| Formula | Case | Functional | Remark | N 1s binding-energy shift relative to gas-phase HfCp(NMe2)3 (N bonded to 2 C and Hf), averaged over 3 atoms of this kind [eV] |
|---|---|---|---|---|
| hydroxylated α-cristobalite SiO₂(101) (single silanols, 4.9 OH/nm²) | N atom (in C9H16HfN2; bonded to 2 C and Hf) of the adsorbed product of the step O-Hf(C5H5)(NMe2)2* + H → O-Hf(C5H5)(NMe2)(NMeCH2)* + H2 (earlier: HfCp(NMe2)3 binds at O-H and loses NMe2 as HNMe2), surface coverage 0.61 nm⁻² | HSE06 ΔSCF on r2SCAN+rVV10 geometries | not checked against measurements; the product may have lower forms | 1.13 |